First-principles data

Calculations on the reaction Ru(tmm)(CO)3 → C7H5O3Ru* + H* (by C-H scission; Ru(tmm)(CO)3 = tricarbonyl(trimethylenemethane)ruthenium) at a full inhibitor layer of butanethiol (bound by BuSH → C4H9S* + ½ H2; 6.1 per nm²), less one molecule per cell, on clean tungsten (110) surface (1.48 nm² cell) with r2SCAN+rVV10 (remark: the reference layer relaxed to a lower form) yield a transition-state Bader charge of the reacting C atom of -0.62 e and a transition-state Bader charge of the reacting H atom of -0.09 e.